DFT results

AlReO4 (C2/m) / r²SCAN / net magnetic moment 0.00 μB/atom
BaHgS2 (Pmc21) / r²SCAN+rVV10 / net magnetic moment 0.00 μB/atom
KCuSnSe3 (P2221) / HSE / net magnetic moment 0.00 μB/atom
Mn3AgAu (I4mm) / r²SCAN / net magnetic moment 0.00 μB/atom
Zr2Ru2SbTe (P-4m2) / r²SCAN / net magnetic moment 0.00 μB/atom
LaTiNbO6 (Pna21) / DFT-LDA / net magnetic moment 0.00 μB/atom
LiInSiTe4 (I-4) / r²SCAN+rVV10 / net magnetic moment 0.00 μB/atom
ZnInAlS4 (I-4) / r²SCAN+rVV10 / net magnetic moment 0.00 μB/atom
Ti2TcIr (Fm-3m) / GGA-PBEsol / net magnetic moment 0.00 μB/atom
SrZn2Sn2 (I4/mmm) / GGA-PBEsol / net magnetic moment 0.00 μB/atom
BaCd2GeSi (I4mm) / r²SCAN / net magnetic moment 0.00 μB/atom
NaNbO2 (P63/mmc) / rev-vdW-DF2 / net magnetic moment 0.00 μB/atom
TiH2 (P-62m) / r²SCAN (remark: the magnetic order is undecided) / net magnetic moment 0.09 μB/atom
Y2MgGa2 (P4/mbm) / r²SCAN / net magnetic moment 0.00 μB/atom
Rb4ZnBeO4 (I222) / HSE / net magnetic moment 0.00 μB/atom
La2TeI2 (R-3m) / r²SCAN+D4 / net magnetic moment 0.00 μB/atom
Sr2Mn2SbAsF2 (P4mm) / r²SCAN / net magnetic moment 0.00 μB/atom
Hg2Cd (P6222) / r²SCAN / net magnetic moment 0.00 μB/atom
TaMoB2 (Amm2) / r²SCANh / net magnetic moment 0.00 μB/atom
LiCu3S (P4/nmm) / GGA-PBEsol / net magnetic moment 0.00 μB/atom
Ag2SeO4 (P31m) / rev-vdW-DF2 / net magnetic moment 0.00 μB/atom
Li2VSbO6 (R3) / r²SCAN+rVV10 / net magnetic moment 0.00 μB/atom
SrIBrF (I4/mmm) / r²SCAN / net magnetic moment 0.00 μB/atom
BiCuO2 (P21/m) / r²SCAN+D4 / net magnetic moment 0.00 μB/atom